Simulation summary

Hf2S3Se [Pm], sheet, 4 layers | optB88-vdW (remark: doubtful) | VBM depth below vacuum 6.16 eV
ordered CuIn0.5Ga0.5Se2 [I-4, tetragonal] | PET-MAD-S 1.6 (machine-learned potential) | E_f -0.47 eV/atom
RbSb2Se4 [P-1, triclinic] | HSE | calculated VBM–CBM gap 1.85 eV
Nb3Rh [Pm-3n, cubic], substitutional Li on the Nb site, 1 in every 24 substituted | PET-OMat-S (machine-learned potential) | substitution energy E_sub 1.42 eV
K4CuP2 [R-3m, rhombohedral] | r²SCAN | DOS within ~0.4 eV of EF 0.412 states/eV per atom | electron spin polarization in an energy window around EF -60.84 % | max. atomic spin moment ms 0.173 Bohr magnetons
Zr3NbS8 [R-3m, rhombohedral], 2D sheet, number of layers: 1 | v2-sregTM | workfunction 5.46 eV
Y6NiPt3Ag6 [P-6, hexagonal] | SevenNet-0 (machine-learned potential) | cell volume per atom 22.0 Å³/atom
2H-BaNiO3 [P63/mmc] | vdW-DF2 | calculated largest eigenvalue gap in the neighborhood of the Fermi level 1.282 eV | calculated energy of the lowest unoccupied state relative to the highest occupied state 1.282 eV
V2CrS6 [C2/m], sheet, 1 layer | HSE06+D3(BJ) | net spin moment 0.47 Bohr magnetons per atom
ordered CsZn0.25Cd0.75As [I-42m, tetragonal] | PET-OMAD-S (machine-learned potential) | cell volume per atom 29.7 Å³/atom
LiNbO3-type LiReO3, neutral antisite Re on the Li sublattice, 40 atoms/cell | r²SCAN (remark: doubtful: the result may have an error that comes from the set-up or the analysis) | average outward displacement of the defect's nearest neighbors -0.186 Å
Fe2B2O5 [P-1, triclinic], neutral O vacancy (site 2 of 5), 36 atoms/cell | HSE | M_tot per cell 32 Bohr magnetons | max. atomic spin moment ms 3.626 Bohr magnetons
W2AgCuAl8 [P312], Nb substituting for W (next to 9 Al and 3 Cu), 1 in 6 | r²SCAN+SOC | DOS within ~0.4 eV of EF 0.484 states/eV per atom
BaMnPF [P4/nmm, tetragonal] | mBEEF | DOS within ~0.2 eV of EF 0.290 states/eV per atom | electron spin polarization in an energy window around EF -52.51 % | max. atomic spin moment ms 4.316 Bohr magnetons
La6CO5 [C2/m], (010) surface, 10.9 Å film | GGA-PBEsol | DOS within ~0.2 eV of EF 0.614 states/eV per atom
CoNiGe2 [Pmn21], (010) surface, 10.6 Å film | AM05 | DOS within ~0.2 eV of EF 0.789 states/eV per atom